{"compound": "TaMo2AlB8", "space_group": "P6/mmm", "method": "HISS+SOC", "computed energy band gap [eV]": 0.0}
{"compound": "cobalt aluminum germanide Co2AlGe2", "space_group": "P-3m1, no. 164", "system": "on the lattice of Co2AlSi2", "method": "LDA", "computed energy band gap [eV]": 0.0}